rhombohedral Au2NiSn [R3m] / HSE06 / computed band gap: 0.00 eV
monoclinic SrCaFeN2 [C2/m] / PET-OMat-S (machine-learned potential) (remark: not the ground state) / bulk modulus: 46 GPa